orthorhombic RhNi3Si2 (Pmc21) / SevenNet-l3i5 (machine-learned potential) / formation energy per atom -0.6 eV per atom
Zr3Ti3Ge2P (P-62m) / PET-OMAD-S (machine-learned potential) / formation energy per atom -1.0 eV per atom